Task: estimate the r2SCAN+rVV10 result for NpO₂(SeO₃) (space group P2₁/m, #11).
Answer: largest spin moment within a sphere 0.78 μB and best other order less best altermagnet -0.7 meV per magnetic atom

Q: What does r²SCAN give for Fe₂NiGe₂ (space group Pmma, #51)?
A: The largest spin moment within a sphere is 2.40 μB and the best other order less best altermagnet is -210 meV per magnetic atom.